Q: What does PET-OMAD-S (machine-learned potential) give for Ba4Ir2AlGa [Pm]?
A: The ΔE_mix vs. R3m Ba2IrAl and R3m Ba2IrGa is -0.655 meV/atom.